Calculated properties

| Formula | Symmetry | Case | Method | Remark | Result |
|---|---|---|---|---|---|
| cubic diamond (C) | - | (111) face, 16.5 Å film, hydrogen-capped | HSE06 | - | electron affinity 0.84 eV |
| HfSiC2 | P3m1 | Si-site Ga (site 1 of 2), 1 in 18 | r2SCAN | - | lattice constant a 3.316 Å; lattice constant c 11.05 Å; mean distance from the doped site to its 4 nearest neighbours 2.117 Å; change in volume per atom 0.441 % |
| Zr2CN | P4/nmm | neutral C on the N site, 32-atom cell, from the pure elements | LDA | doubtful: it includes the strain energy of another functional's geometry | defect formation energy 2.50 eV |
| La2GaAlO6 | C2/m | neutral Ga vacancy, 40-atom cell | PBE | - | net spin moment of the cell 2.999 μB; largest spin moment on one atom 0.315 μB |